DFT results

| Crystal | Space group | Case | Functional | Result |
|---|---|---|---|---|
| β1-Cu3Al | Fm-3m | Al and Cu on each other's sites, charge: 0 | DFT (r2SCAN) | energy cost of swapping two nearby atoms 0.34 eV |
| HgTe (mercury telluride) | P3_221, trigonal | hydrogen in an interstitial position, growth conditions giving the lowest defect formation energy | r2SCAN+rVV10 with HSE06 band edges | ΔEf(q = +1) with the Fermi energy at the VBM 0.99 eV; ΔEf(q = -1) with the Fermi energy at the VBM 2.61 eV |
| β-AgVO3 | Cm | N on O's site, site 2a at 0.43 0 0.85, in equilibrium with the phases into which the crystal would decompose | r2SCAN with HSE06 band edges | E_form (EF at midgap) 3.76 eV |
| Zn2La2O5 (100) | Pnma, orthorhombic | top layer 2 O, then O, from the bulk band edges | DFT (r2SCAN) | EA 2.15 eV |